Simulation summary

| Crystal | Space group | System | Method | Remark | Result |
|---|---|---|---|---|---|
| LaNiAs2 | P4/nmm | (100) surface, 5.9 Å film | HSE12 | doubtful: it includes the strain energy of another functional's geometry | surface energy 1.04 J/m² |
| PdK2S2(010) slab | Cmc2_1 | 17.2-Å-thick slab | TASK | - | theoretical band gap 0.57 eV |
| Ga2CuRu | P4/mmm | - | SevenNet-l3i5 (machine-learned potential) | doubtful: it relaxed to a cell whose proportions differ from the given one's by over 8% | volume 14.2 Å³ per atom |
| SnCdPbTe3(010) slab | Imm2 | 9.4-Å-thick slab | LDA | - | ionization potential 4.69 eV |
| CoMnVSi | F-43m | - | PBEsol | - | elastic Debye temperature 539.7 K |
| AlPt4La2Ge3 | P-4m2 | neutral Pt vacancy (site 3 of 3), cell size N_atoms = 30 | OFR2 | - | density of states within about 0.4 eV of the Fermi level 0.567 states/eV per atom |
| SbS2 | C2/m | sheet, 2 layers | LDA | - | electron affinity 3.73 eV |
| TaHfK2O6 | Fm-3m | Rb substitutional on K, sublattice concentration 1/8 | r²SCAN | - | lattice constant a 8.151 Å; mean distance from the doped site to its 12 nearest neighbours 2.903 Å; change in volume per atom 0.379 % |
| Ga2In2Se3Te | Pm | - | rVV10 | - | energy of formation -0.44 eV per atom |
| Cu11Ga3 | Pm | - | r²SCAN | - | lattice constant a 4.463 Å; lattice constant b 4.191 Å; lattice constant c 9.273 Å |
| Zn3S2Te | P3m1 | I substitutional on S (site 1 of 2), 25% I-doped | OFR2 | doubtful: the moment doesn't fit the electron count, so bands are partly filled on this k-mesh | theoretical gap between filled and empty levels 0.000 eV |
| Mn2GeI6 | P-31m | neutral Cu interstitial, 27-atom supercell, referenced to the pure elements | r²SCAN+rVV10 | not the ground state | defect formation energy 2.11 eV |